KHI (space group R3m); r2SCAN+rVV10; ΔE(VB1–VB2) 0.00 eV
La2FeIrSi4 (space group Amm2); r²SCAN; magnitude of ms(Fe) with SOC 1.69 Bohr magnetons
CsK3Zn4Cl12 (space group R32); r2SCAN+rVV10; Vzz(Cs) 2.55 ×10²¹ V/m²; EFG asymmetry parameter η at the Cs site 0.00; modulus of the cesium nuclear quadrupole coupling e²Qq/h 0.211 MHz; highest zero-field quadrupole resonance frequency of the Cs nuclei 0.045 MHz; Vzz(K) 0.132 ×10²¹ V/m²; EFG asymmetry parameter η at the K site 0.99
Ir3CuGa4 (space group I4/mmm); r²SCAN; DOS at the Fermi level (SOC included) 0.21 per eV per atom
Au4Al (space group Cmmm); r²SCAN; average Bader volume of Au 21.3 Å3; average Bader volume of Al 5.2 Å3
Rh3IrZn4 (space group P4/mmm); r²SCAN; V/N 13.4 Å^3/atom
Sr2Se3 (space group C2/c); r2SCAN+rVV10; conduction-band effective mass 0.53 m₀
V5Mn4Ir (space group P4/mmm); r2SCAN + SOC; magnetocrystalline anisotropy K 1.98 MJ/m³; MAE 0.18 meV per magnetic atom
YOF (yttrium oxyfluoride) (space group P21/c); r2SCAN shifted to the HSE06 gap; static index of refraction (electronic only) 1.73; optical dielectric constant 2.98; refractive index n (λ = 589 nm) 1.74; long-wavelength Δn 0.062; birefringence value (Δn) at λ = 589 nm 0.066; Abbe's number 58; vs measured: YOF (orthorhombic): refractive index = 1.76 (at 589 nm)
C8H5F (space group P21); HSE; calculated direct band gap 4.59 eV; calculated Eg^SOC 4.52 eV
BaPd2SnSb (space group P21/m); r²SCAN; Ba 5p orbital occupancy per atom 6.0; occupied Ba 5p band centre relative to EF -13.37 eV; Pd 4d orbital occupancy per atom 9.4; occupied Pd 4d band centre relative to EF -3.11 eV; Sn 5s orbital occupancy per atom 1.5; occupied Sn 5s band centre relative to EF -7.28 eV
TaW5Mo6 (space group Immm); r²SCAN; PDOS(EF) of tantalum 5d orbitals per eV per atom of Ta 0.24; PDOS(EF) of tungsten 5d orbitals per eV per atom of W 0.27; PDOS(EF) of molybdenum 4d orbitals per eV per atom of Mo 0.48